Q: What does HSE06 with spin-orbit coupling give for β-BaZn2As2 (I4/mmm)?
A: The Eg,dir − Eg (HSE06+SOC) is 0.48 eV and the spin–orbit lowering of the HSE06 gap Eg is 0.06 eV.

Q: What does HSE06 with spin-orbit coupling give for RbAuCl2 (C2/m)?
A: The Eg,dir − Eg (HSE06+SOC) is 0.61 eV and the spin–orbit lowering of the HSE06 gap Eg is 0.16 eV.